According to HISS, the ordered PbSe<sub>0.5</sub>Te<sub>0.5</sub>(001) surface (space group #141) (9.4 Å film) has an EA of 3.95 eV.

According to r2SCAN, Hf<sub>3</sub>WAl<sub>8</sub> (space group #160) has a unit cell dimension a of 5.179 Å and a c-axis length of 25.41 Å.

At the PBEsol level, the CaSiN<sub>2</sub>(110) surface (space group #122) (7.4 Å film) shows an ionization potential of 4.52 eV.

According to PET-OMat-S (machine-learned potential), K<sub>3</sub>AgAu<sub>2</sub>As<sub>2</sub> (space group #12) has a formation energy per atom of -0.46 eV per atom.